First-principles data

Formula	Symmetry	Case	Functional	Remark	Result
monoclinic RbTaSBr$_4$	C2, No. 5	neutral $\mathrm{V_{Br}}$ (2-fold site), supercell size: 28 atoms	rVV10	doubtful: the moment doesn't fit the electron count, so bands are partly filled on this k-mesh	total spin moment m$_s$ of the cell 0.894 μB; largest on-site spin moment 0.280 μB
Ba5Nb4O15	P-3m1	Ni substituting for Nb (3-fold site), 1 in 4	LDA+U	-	total spin moment m$_s$ of the cell 1 μB; largest on-site spin moment 0.332 μB
rhombohedral Mg$_2$CrCo$_3$S$_8$	R$\bar{3}$m, No. 166	neutral $\mathrm{S_{Mg}}$, supercell size: 28 atoms	r²SCAN+rVV10	not the ground state; doubtful: the moment doesn't fit the electron count, so bands are partly filled on this k-mesh	total spin moment m$_s$ of the cell 6.222 μB; largest on-site spin moment 2.786 μB
triclinic Na$_2$BSO$_4$F$_3$	P$\bar{1}$, No. 2	$\mathrm{N_{O}}$ (site 2 of 4), with 12.5% nitrogen	r²SCAN+D3(BJ)	-	total spin moment m$_s$ of the cell 1 μB; largest on-site spin moment 0.523 μB
β-Si$_3$N$_4$	-	$\mathrm{Cd_{Si}}$, 1 out of 18	DFT (r2SCAN)	-	total spin moment m$_s$ of the cell 2 μB; largest on-site spin moment 0.507 μB
tusionite (MnB$_2$SnO$_6$)	-	$\mathrm{Si_{B}}$, 1 out of 8	DFT (r2SCAN)	-	total spin moment m$_s$ of the cell 19 μB; largest on-site spin moment 4.396 μB
β-V$_2$O$_5$	-	$\mathrm{Gd_{V}}$ (9-fold site), 1 out of 8	BEEF-vdW	-	total spin moment m$_s$ of the cell 7 μB; largest on-site spin moment 6.757 μB
CaH2PbO2Br2	Cm	Te substituting for Br (site 2 of 2), 1 in 8	DFT (r2SCAN)	-	total spin moment m$_s$ of the cell 1 μB; largest on-site spin moment 0.519 μB
rhombohedral La$_3$Mn$_2$Sb$_3$O$_{14}$	R$\bar{3}$m, No. 166	$\mathrm{Sn_{Sb}}$, 1 out of 6	r²SCAN+rVV10	-	total spin moment m$_s$ of the cell 19 μB; largest on-site spin moment 4.242 μB
monoclinic V$_5$S$_8$	C2/m, No. 12	$\mathrm{Hf_{V}}$ (site 1 of 3), 1 out of 10	r²SCAN+D3(BJ)	-	total spin moment m$_s$ of the cell 17 μB; largest on-site spin moment 1.976 μB
TiVO4	Pca21	Cr substituting for V, 25% Cr	HISS	-	total spin moment m$_s$ of the cell 5 μB; largest on-site spin moment 2.575 μB
Zn$_2$In$_2$S$_5$	-	neutral $\mathrm{V_{Zn}}$ (site 2 of 2) in a sheet, supercell size: 36 atoms	AM05	doubtful: the moment doesn't fit the electron count, so bands are partly filled on this k-mesh	total spin moment m$_s$ of the cell 1.378 μB; largest on-site spin moment 0.528 μB
geikielite (MgTiO3)	R-3	Bi substituting for Mg, 1 in 8	MVS	-	total spin moment m$_s$ of the cell 0.995 μB; largest on-site spin moment 0.450 μB
MgCd3S2Se2	R3m	Ag substituting for Mg, 1 in 4	DFT-PBEsol	doubtful	total spin moment m$_s$ of the cell 0.484 μB; largest on-site spin moment 0.103 μB
cubic CaSiO3 perovskite	Pm-3m	V substituting for Si, 1 in 8	PBEsol+U+SOC	-	total spin moment m$_s$ of the cell 0.999 μB; largest on-site spin moment 1.071 μB; largest magnitude of the atomic orbital moment μ$_L$ 0.423 μB
GaS	R-3m	Te substituting for Ga, 1 in 14	optB88-vdW	-	total spin moment m$_s$ of the cell 0.997 μB; largest on-site spin moment 0.249 μB
tetragonal AmOCl	P4/nmm, No. 129	neutral $\mathrm{V_{O}}$, supercell size: 24 atoms	HISS	-	total spin moment m$_s$ of the cell 50 μB; largest on-site spin moment 5.461 μB
CaMnGe2O7	C2	Cl substituting for O (site 2 of 4), 1 in 21	DFT (r2SCAN)	-	total spin moment m$_s$ of the cell 10 μB; largest on-site spin moment 3.311 μB
Zn3SSeTe	C2	Ga_Zn defect (next to 2 S and 2 Se), 1 out of 15	DFT (r2SCAN)	-	total spin moment m$_s$ of the cell 0.923 μB; largest on-site spin moment 0.255 μB
scheelite-type LuVO$_4$	I4$_1$/a, No. 88	$\mathrm{Cu_{V}}$, 1 out of 4	r²SCAN+D3(BJ)-ATM	-	total spin moment m$_s$ of the cell 2 μB; largest on-site spin moment 0.612 μB
θ-MnN	-	$\mathrm{Ni_{Mn}}$, 1 out of 16	DFT-PBEsol	doubtful	total spin moment m$_s$ of the cell 2.796 μB
orthorhombic ordered Sn$_{0.75}$Ge$_{0.25}$O$_2$	C222, No. 21	$\mathrm{In_{Sn}}$ (site 2 of 2), 1 out of 9	DFT (r2SCAN)	-	total spin moment m$_s$ of the cell 1 μB; largest on-site spin moment 0.123 μB
monoclinic Zn$_3$Ta$_2$O$_8$	C2/c, No. 15	$\mathrm{Lu_{Ta}}$, 1 out of 4	DFT-PBEsol	-	total spin moment m$_s$ of the cell 2 μB; largest on-site spin moment 0.361 μB
HfPtS$_3$Se	-	$\mathrm{P_{Se}}$ in a sheet, with 25% phosphorus	DFT (r2SCAN)	-	total spin moment m$_s$ of the cell 1 μB; largest on-site spin moment 0.411 μB